Crystal	Space group	System	Functional	Result
Mn2Cl2BrI	Cm, #8	Ag at the Mn position (next to 3 Br and 3 Cl), 1 out of 8	Hartree-Fock	calculated E_LUMO − E_HOMO 5.872 eV
TiMo7	P4/mmm	neutral Ti-on-Mo antisite (site 4 of 4), 32-atom cell	HSE12s	near-Fermi-level density of states (DOS, window half-width ≈ 0.4 eV) 0.469 states/eV per atom
CsCdBr2Cl	P4/mmm, #123	-	LAK	calculated bandgap energy 1.99 eV
FeCoNi2 intermetallic	P-3m1, #164	(10-10)-oriented surface, film 4.3 angstroms in thickness	HSE	net magnetization 1.68 Bohr magnetons per atom